Calculations on a strontium-for-hafnium substitution paired with a missing oxygen atom in monoclinic hafnium oxide [P2$_{1}$/c] (charge -2, on the O site with 3 Hf at 2.04 to 2.14 Å, atom: O with 2 Hf at 1.95 to 2.04 Å and 1 Sr at 2.28 Å, 2.3 Å from the defect) with DFT (r2SCAN) (remark: the vacancy's electrons may be shared out unevenly) yield a ground-state partial charge on oxygen from Bader analysis of -1.29 e and an O Bader charge variation ΔQ with respect to the perfect lattice of 0.00 e.